{"compound": "c-BN", "system": "Va_{N} defect, charge +2, spin 1/2, about Td symmetry, nucleus: B with 3 N at 1.49 Å, with the most spin, mean of 4 alike", "method": "r2SCAN on HSE06 geometries", "boron-11 quadrupole coupling constant (QCC) [MHz]": 3.57, "∫(ρ↑ − ρ↓) dV over the atom's Voronoi cell [electrons]": 0.174}
{"compound": "beta-Si₃N₄", "system": "B_{Si}-Va_{N} pair, charge -1, spin 1/2, on the N site with 3 Si at a mean 1.73 Å, about Cs symmetry, nucleus: B with 3 N at 1.47 to 1.50 Å, part of the defect, 3.37 Å from the atom with the most spin", "method": "HSE", "remark": "this charge is never the stable one", "boron-11 quadrupole coupling constant (QCC) [MHz]": 3.38, "nuclear quadrupole coupling asymmetry η": 0.02, "∫(ρ↑ − ρ↓) dV over the atom's Voronoi cell [electrons]": 0.011, "integrated p spin density inside the atomic PAW sphere [electrons]": 0.001}